Task: estimate the ωB97X-D3(BJ) result for gaseous IrCp(cod)⁺ (doublet, cation of: (1,5-cyclooctadiene)(cyclopentadienyl)iridium).
Answer: shortest centre–ligand Ir–C bond distance 2.168 Å, maximum centre-to-ligand Ir–C distance 2.241 Å and Cp-Ir-cod angle 163 degrees

Task: estimate the RPBE//rev-vdW-DF2 result for the reaction Al(C2H5)3Cl* + Ti(N(CH3)2)2Cl* → Ti(N(CH3)2)2(C2H5)Cl* + Al(C2H5)2Cl* on Al-terminated γ-TiAl(110) (remark: this method puts whole depositions too far uphill).
Answer: ΔE<sub>rxn</sub> (species adsorbed separately) 0.26 eV

Task: estimate the ωB97M-V result for the gas-phase reaction Ga(OtBu)3 + HF → GaF(OtBu)2 + tBuOH (remark: not checked against measurements; the saddle lies below the separated products; the reactants first form a complex; the barrier from the reactants' complex may be much higher).
Answer: enthalpy of activation, ΔH‡, at T = 298 K for a single step, with separated reactants as the zero of enthalpy -50.5 kJ/mol, ΔG^‡ at 298 K, 1 bar for one step, referenced to isolated reactants -10 kJ/mol, ΔG^‡ at 500 K, 1 bar for one step, referenced to isolated reactants 18 kJ/mol, ΔG^‡ at 700 K, 1 bar for one step, referenced to isolated reactants 47 kJ/mol and Eyring activation entropy of one step at 298 K and 1 bar, with separated reactants as reference -136 J/(mol K)

Task: estimate the PBE0-D3(BJ)//ωB97X-D3(BJ) result for the gas-phase dissociative ionization e⁻ + GaMe2(O2CH) → GaMe2 + O2CH⁺ (rearranged) + 2 e⁻ (remark: not checked against measurements).
Answer: thermochemical threshold E<sub>th</sub>(0 K) 12.52 eV

Task: estimate the RPBE ΔSCF on r²SCAN+rVV10 geometries result for a surface Co atom (bonded to 7 Si, and to O of the adsorbate; 0.5 Å below the adsorbate-free surface's top heavy atom; one of 2 alike) beside intact adsorbed O3 on uncovered (111) face of CoSi<sub>2</sub> with a terminal silicon–cobalt–silicon trilayer (0.91 nm⁻² coverage) (remark: its lab check passed, but had no case like this; its calibration, in a metal, may not carry over; at best metastable, as a reacted form is lower).
Answer: Co 2p3/2 core-level binding energy relative to E<sub>F</sub> (calibrated against one experimental peak) 778.37 eV

Q: What does r2SCAN give for an O atom (bonded to 1 In and 4 Zn; 3.39 Å from the defect) at interstitial H (charge +1; as a hydroxyl; nearest metals Zn at 2.5 Å, Zn at 2.5 Å, Zn at 2.5 Å, Zn at 2.6 Å and Zn at 2.7 Å) in a-In-Zn-O (cation ratio In:Zn = 1:3) (remark: not checked against measurements; a learned potential made the glass; without the cell's charged background, about 0.2 eV higher per unit of positive charge; with the core hole its sign may differ)?
A: The O 1s XPS binding energy shift (initial-state approximation) referenced to the mean of all O sites in the defect-free film is 0.04 eV and the defect-induced initial-state shift in the O 1s binding energy of the same atom is -0.07 eV.

Q: What does RPBE on PBEsol geometries give for Ta-site P impurity at the screw dislocation (b = 1/2⟨111⟩) in elemental tantalum (Im-3m) (slip vector 1/2⟨111⟩, line sense along ⟨111⟩, one defect per 8.5 Å of dislocation length) (remark: the same calculation in r2SCAN missed its lab check)?
A: The segregation energy to the dislocation, sign chosen so that positive means attraction is 0.89 eV.

Task: estimate the r2SCAN result for N_O in amorphous In-Ga-Zn-O (In:Ga:Zn = 3:2:1) (charge 0, with N bonded to Ga at 1.90 Å, Zn at 1.92 Å, In at 2.15 Å) (remark: a learned potential made the glass).
Answer: Bader charge of that N -1.18 e

Q: What does ωB97X-D3(BJ) give for the gas-phase reaction MoCl5 + cyclo[NHSiH2NHSiH2] → Mo(cyclo[NSiH2NHSiH2])Cl4 + HCl (second reactant: a molecular model of a silazane ring of two Si; surface modeled: silicon nitride)?
A: The Mo-N distance (new bond, first product) is 1.81 Å, the MBO of the newly formed Mo–N bond in product 1 is 1.24, the net atomic charge of Mo in the first product by Hirshfeld partitioning is 0.71 e, the interatomic distance R(H-Cl) of the newly created bond in the second product is 1.28 Å and the H-Cl Mayer BO (bond formed, product 2) is 0.99.

Q: What does transition-state theory on ωB97M-V//r²SCAN+rVV10 give for the reaction [C11H19O2]* + Mo(CO)6 → [C11H19O2]Mo(CO)5* + CO at a full inhibitor layer of 2,2,6,6-tetramethyl-3,5-heptanedione (enol) (bound by Hthd + OH* → C11H19O2* + H2O; 1.8 per nm²), less one molecule per cell, on amorphous Al<sub>2</sub>O<sub>3</sub> surface with an OH density of 7.2 nm⁻² (at a gas pressure of 10 Pa, in a 1.11 nm² simulation cell) (remark: not checked against measurements; one patch of a glass that a learned potential made; the slab has a lower form; with estimated vibrations)?
A: The log10 of the net rate per site in s⁻¹ at 150 °C, for this reaction in the absence of competing ones is -14.7, the log10 of the net rate per site in s⁻¹ at 250 °C, for this reaction in the absence of competing ones is -12.1 and the log10 of the net rate per site in s⁻¹ at 350 °C, for this reaction in the absence of competing ones is -10.2.

Q: What does HSE06 (partly with r²SCAN force constants) + T-matrix and Boltzmann transport give for the titanium interstitial (Ti<sub>i</sub>) in diamond cubic elemental silicon (Fd-3m) (300 K, defect conc. 1E20/cm3, q = +1, 3 unpaired e⁻, relaxation-time approx., excl. free-carrier scattering) (remark: the same calculation in r2SCAN missed its lab check on dopants that give free carriers; leaves out scattering by the defect's spin or reorientation)?
A: The upper cutoff frequency for 50% of the cumulative phonon thermal conductivity is 1.7 THz and the phonon mean free path ℓ at which the normalised accumulated κ is 50% is 1400 nm.

Q: What does BEEF-vdW on rev-vdW-DF2 geometries give for an ordered monolayer of the phosphonic acid C2H7O3P (R-PO(OH)2 → RPO3H* + H*, R = ethyl, H* on a surface anion) on bare monoclinic ZrO2(-111) (remark: this kind of calculation missed its lab check; at one density or more, a proton has passed between the heads, so the equation gives their average form; at one density or more, protons moved, so the layer isn't quite the equation's product)?
A: The packing density with the lower energy per molecule (2.25 vs. 4.51) is 2.25 molecules/nm².

Q: What does r²SCAN+rVV10//rev-vdW-DF2 give for the reaction HI* + Cl* → HCl* + I* on Mo(110) (remark: not checked against measurements)?
A: The ΔE<sub>rxn</sub> (species adsorbed separately) is 0.02 eV.

Task: estimate the B3LYP-D4/C-PCM with no outer waters result for [Bi(C<sub>2</sub>H<sub>8</sub>N<sub>2</sub>)(H<sub>2</sub>O)<sub>5</sub>]³⁺ in aqueous solution (distorted pentagonal bipyramidal, singlet, ligand bound by 2 amine N; ligand, in any protonation state: ethylenediamine).
Answer: highest ν<sub>harm</sub> 3828 1/cm

Task: estimate the ωB97X-D3(BJ) result for gaseous Hf(MeCp)2Me(OMe)⁺ (doublet, cation of: methoxo(methyl)bis(methylcyclopentadienyl)hafnium).
Answer: lowest Hirshfeld spin population on one methylcyclopentadienyl ligand 0.01, highest Hirshfeld spin population on one methylcyclopentadienyl ligand 0.02, net Hirshfeld spin population (α − β) on Me 0.80 and sum of Hirshfeld atomic spin populations over the methoxo ligand 0.01

Q: What does r²SCAN+rVV10 give for an N atom (in C11H24N3Zr; bonded to 2 C and Zr, and to Ga of the surface) of reacted ZrCp(NMe2)3 (turned into C11H24N3Zr (with H from the slab, on Ga and O)) on OH-terminated amorphous InGaZnO<sub>4</sub> (6.9 OH nm⁻²) (0.86 nm⁻² coverage) (remark: one small patch, and a learned potential made the glass; the surface is metastable, as it has a lower form; other products may be lower)?
A: The N-C bond distance is 1.47 Å, the N-Zr bond distance is 2.33 Å, the N–Ga bond length to the surface is 2.03 Å and the height z (z = 0 at the top heavy atom of the adsorbate-free surface) is 1.3 Å.

Task: estimate the ωB97M-V//r²SCAN+rVV10 result for the etch reaction AlF3(s) + 3 HI(g) → AlI3(g) + 3 HF(g) of AlF<sub>3</sub> bulk phase (R-3c) (remark: only r2SCAN+rVV10 has a lab check's verdict).
Answer: net reaction energy per atom removed 4.22 eV

Q: What does HSE06 on r²SCAN+rVV10 geometries give for brookite TiO2 with 1 Al for Ti and 1 V for Ti in 8 formula units (energetically preferred among sampled configurations, mechanically free, P1 structure) (remark: not checked against measurements; the brookite cell's phonons weren't tested)?
A: The calculated bandgap is 3.3 eV.

Task: estimate the r²SCAN+rVV10 result for H2 adsorbed on a full inhibitor layer of trimethoxy(propyl)silane (bound by Si(nPr)(OMe)3 → SiC6H15O3* + ½ H2; 1.9 per nm²) on bare Ru(0001) (1.57 nm² cell) (remark: the adsorbed molecule has a nearly broken bond; the reference surface relaxed to a lower form).
Answer: difference in cell dipole moment, after minus before adsorption (positive if its positive end points outward) 0.02 e Å, Δφ on adsorption -0.02 eV, zero-point correction to the adsorption energy, ΔE<sub>ZPE</sub> 0.10 eV and harmonic-limit adsorption entropy at 250 °C, 1 bar -117 J/(mol K)

Task: estimate the scalar-relativistic r²SCAN result for an isolated neutral He–Sr atom pair (different orbitals for different spins, lowest state found).
Answer: difference between the numbers of majority- and minority-spin electrons at 1.3 Å 0.00, difference between the numbers of majority- and minority-spin electrons at 1.4 Å 0.00, difference between the numbers of majority- and minority-spin electrons at 1.5 Å 0.00, difference between the numbers of majority- and minority-spin electrons at 1.6 Å 0.00, difference between the numbers of majority- and minority-spin electrons at 1.8 Å 0.00 and difference between the numbers of majority- and minority-spin electrons at 2 Å 0.00

Task: estimate the r²SCAN (VASP) result for substitutional As on the C site at the (5,3) triple Shockley stacking fault on the (0001) plane in carborundum (P6<sub>3</sub>mc) (4H, Zhdanov sequence towards the Si face, q = +1).
Answer: QTAIM charge of As in the site adjacent to the fault plane -1.9 e, distance from As on the site closest to the fault plane to its nearest Si neighbor 2.194 Å, off-center displacement of As at the site closest to the fault plane 0.02 Å, QTAIM charge of As at a site remote from the fault -1.9 e, shortest As–Si bond length far from the fault 2.195 Å and off-site shift Δr(As) at a site remote from the fault 0.04 Å

Q: What does r²SCAN + harmonic transition-state theory give for near-interfacial V_O in an amorphous Al<sub>2</sub>O<sub>3</sub>/InGaZn<sub>4</sub>O<sub>7</sub> bilayer, both layers amorphous (1.4 Å into the amorphous InGaZn4O7 from interface 2, total charge +1, reaction: H in the O vacancy → the vacancy + H on a nearby anion) (remark: one path at one site in one model; the products have a lower arrangement; only H's modes are counted; no tunnelling; not checked against measurements)?
A: The deuterium kinetic isotope effect (k<sub>H</sub>/k<sub>D</sub>) for the backward reaction at 125 °C is 5.5 and the deuterium kinetic isotope effect (k<sub>H</sub>/k<sub>D</sub>) for the backward reaction at 400 °C is 2.8.

Task: estimate the r2SCAN result for an In atom (bonded to 5 O; 2.67 Å from the defect) at interstitial H (charge +1; as a hydroxyl; nearest metals In at 2.6 Å, In at 2.7 Å, In at 2.8 Å, Ga at 2.8 Å and In at 2.9 Å) in amorphous In-Ga-Zn oxide (In:Ga:Zn = 3:1:2) (remark: such values missed their lab check, which had only other elements; a learned potential made the glass).
Answer: ¹¹⁵In nuclear quadrupole coupling constant (C_Q) 162 MHz and asymmetry parameter η of the electric field gradient tensor 0.49

Task: estimate the PBE0-D3(BJ)//ωB97X-D3(BJ) result for electron-impact dissociative attachment of SnCl<sub>2</sub>(OH<sub>2</sub>) gas forming SnCl(OH<sub>2</sub>) and Cl⁻ (remark: not checked against measurements).
Answer: thermochemical threshold E<sub>th</sub>(0 K) 0.63 eV

Q: What does r²SCAN+rVV10 give for a 5-layer stack of MoS2 in AbA CaC BcB CaC AcA stacking (sites lettered from the bottom, anions in capitals) (remark: not checked against measurements)?
A: The conduction band minimum at K relative to the top vacuum level is -4.444 eV, the fraction of the CBM state localized on layer 1 from the bottom is 0.00 %, the fraction of the CBM state localized on layer 2 from the bottom is 0.00 %, the fraction of the CBM state localized on layer 3 from the bottom is 100 %, the fraction of the CBM state localized on layer 4 from the bottom is 0.00 % and the fraction of the CBM state localized on layer 5 from the bottom is 0.00 %.

Task: estimate the HISS result for the carbon interstitial (C<sub>i</sub>) in α-quartz silicon(IV) oxide (P3<sub>2</sub>21) (net spin moment: 0 μB for charge +2, 1 μB for charge +1) (remark: the same atoms are lower as another defect; one charge is never the lowest (negative U); one vibration describes it poorly; such values missed their lab check).
Answer: HR factor, q = +2, starting at the q = +1 geometry 72, effective phonon energy ħΩ in charge state +2, along the +2/+1 configuration coordinate 59 meV, HR factor, q = +1, starting at the q = +2 geometry 45 and effective phonon energy ħΩ in charge state +1, along the +2/+1 configuration coordinate 49 meV

Task: estimate the r²SCAN + transition-state theory with r²SCAN vibrations result for a vacancy on the zirconium sublattice (V<sub>Zr</sub>) in ZrAl (Cmcm) (remark: this method missed its lab check on diffusion in compounds; its lowest form is Al vacancy plus Al on Zr's site; uses lower magnetic states in which it wasn't relaxed).
Answer: base-10 logarithm of the c-axis defect diffusivity in cm²/s at 300 °C -17.1

Task: estimate the r²SCAN-D4//ωB97X-D3(BJ) result for the gas-phase electron-impact dissociative ionization e + SiH<sub>3</sub>(OH) → SiH<sub>3</sub>⁺ + OH + 2e (remark: not checked against measurements).
Answer: thermochemical threshold E<sub>th</sub>(0 K) 13.32 eV

Task: estimate the LDA result for Zn-Zr co-doped wurtzite GaN with 8.33% Zn and 8.33% Zr on the cation sites ((0001) layer biaxially strained by 0%, one Ga<sub>40</sub>Zn<sub>4</sub>Zr<sub>4</sub>N<sub>48</sub> quasirandom cell, no configurational averaging) (remark: not checked against measurements).
Answer: longitudinal bulk acoustic wave velocity along the c axis, open circuit 7.53 km s⁻¹

Task: estimate the r²SCAN-D4//ωB97X-D3(BJ) result for gaseous Ti(OMe)3(SMe) (name: (methanethiolato)trimethoxotitanium) (remark: not checked against measurements).
Answer: ionisation energy (vertical) 8.05 eV, IP_ad 7.65 eV, adiabatic EA 0.58 eV and E(neutral) − E(anion) at the anion's equilibrium geometry 1.12 eV

Q: What does RPBE//rev-vdW-DF2 give for the reaction TiF4(g) + 3 SiCl4(g) + 6 H2(g) → TiSi2(s) + SiF4(g) + 12 HCl(g) (remark: this method missed its lab check, putting depositions too far uphill)?
A: The reaction energy (electronic) is 7.74 eV, the ΔG<sub>rxn</sub> (200 °C, each gas at 1 bar) is 5.52 eV, the ΔG<sub>rxn</sub> (300 °C, each gas at 1 bar) is 5.05 eV and the ΔG<sub>rxn</sub> (400 °C, each gas at 1 bar) is 4.58 eV.

Task: estimate the ωB97M-V//ωB97X-D3(BJ) result for the gas-phase dissociation PMe2(OSiMe3) → PMe(OSiMe3) + CH3 (remark: not checked against measurements).
Answer: BDE(0 K) 3.11 eV